Simulation summary

Calculations on the (010) surface of MgZnO2 in Pmc21 (5.6 Å thick layer) with DFT (PBEsol) yield a surface energy of 1.3 J/m2. Calculations on O3-NaTiS2 in R-3m with DFT (PBEsol) yield a density of states within about 0.4 eV of the Fermi level of 0.554 states/eV per atom.